First-principles data

Task: estimate the GGA-PBEsol result for a 2D sheet of Sb2Te3 (ε_biax = -3% in plane).
Answer: mean nearest-neighbour distance 2.986 Å, thickness excluding van der Waals radii 7.568 Å, shortest center-to-vertex distance in the Sb coordination polyhedron 2.953 Å and maximum distance from Sb to its first-shell neighbors 3.119 Å

Q: What does GGA-PBEsol give for YGaAlN3 (space group Amm2) (on the lattice of YScAlN3)?
A: The mean nearest-neighbour distance is 2.069 Å and the avg. 1NN shell distance (Ga site) is 2.213 Å.

Task: estimate the DFT-LDA result for orthorhombic PtInPb (space group Imma, #74) (keeping the PtCdPb lattice).
Answer: mean nearest-neighbour distance 2.795 Å and average In-site bond length (4 nearest neighbors) 2.748 Å

Q: What does r²SCAN give for tetragonal WIrO6 (space group P4/mmm, #123) ([001] axis strained by +2.4%, remaining dimensions unchanged)?
A: The mean nearest-neighbour distance is 1.900 Å, the shortest center-to-vertex distance in the W coordination polyhedron is 1.887 Å and the maximum distance from W to its first-shell neighbors is 1.933 Å.